Formula  Space group  Method  E_form of a 5 nm particle from MLFF-relaxed slabs not re-relaxed in DFT [eV/atom]
orthorhombic Ba2SiO4  Pnma, no. 62  r2SCAN, with faces that a learned potential relaxed and DFT didn't  -3.148